Within PET-OMAD-S+D3(BJ) (machine-learned potential), Lu$_2$Na$_2$OS$_3$ in C2 (remark: doubtful: the cell's symmetry or starting geometry may have kept it from a lower structure) is found to have a ΔH$_{mix}$ relative to NaLuO$_2$ (I41/amd) and NaLuS$_2$ (I41/amd) of 54.42 meV/atom.